Compound, Space group, Functional, net spin moment [μ_B/atom]
CrNi4, I4/m, DFT-r2SCAN, 0.00
NiTaO4, "I41md, #109", r²SCAN+U, 0.17